Calculated properties

compound, space group, case, method, remark, result, experimental value
tin selenide, -, "sheet, isotropic in-plane strain of +2.25%", GLLB-SC, -, calculated smallest direct gap 2.011 eV, -
intermetallic TiNbCo4, Pmma, "+2.4% biaxial strain in (010), no Poisson relaxation", GGA-PBE, -, net moment 0.27 μB per atom, -
gallium aluminum nitride Ga5AlN6, R3, -, GFN1-xTB (tight binding), without LO-TO splitting, top optical phonon 500 cm⁻¹, -
ordered Ge0.5Si2.5N4, Pm, "-3.6% biaxial strain in (001), no Poisson relaxation", HSE06@PBE, -, calculated smallest direct gap 6.073 eV, -
ordered ZnSe0.5Te0.5, P3m1, "uniaxial [0001] strain of -3.6%, laterally clamped", HSE06@PBE, -, calculated band gap 1.50 eV, "unstrained ZnSe0.5Te0.5 (alloy, F-43m): band gap = 2.3 eV"
strontium lead titanium oxide SrPbTi2O6, I4mm, -, r²SCAN, -, hole mass (harmonic mean over directions) 0.993 m_e, -
LaTaO4, P-4m2, -, GGA-PBE, doubtful, mean electron mass 0.87 electron masses, -
magnesium chromium oxide MgCrO2, R-3m, -, GGA-PBEsol, not the ground state, volume 9.0 Å³ per atom, -